compound, system, functional, remark, "log10 of the Eyring rate per bond in s⁻¹ (80 °C, 1 mol/L of etchant)"
"aqueous cleavage of the Ge-Ge bond of Ge(OH)2-Ge on an edge of a ten-atom cage cut from germanium and capped with H, as on a (100) face (a cluster model of germanium) by OH⁻", "associative pathway, 3 additional explicit waters, etchant concentration 1 mol/L", r2SCAN-D4/SMD//B3LYP-D4, this method missed its lab check; the change with temperature is unreliable; ωB97M-V's barriers for Ge and SiGe are far above those from measured etch rates, 2.5
splitting of the silicon–bromine bond of Si(SiH₃)₃–Br (a cluster mimicking silicon etched with a halogen) by OH⁻ in water, "6 additional explicit water molecules, 1 M etchant, direct pathway without adduct formation", ωB97M-V/C-PCM//B3LYP-D4, "this method missed its lab check; the change with temperature is unreliable; rough, as its top isn't a saddle", 6.7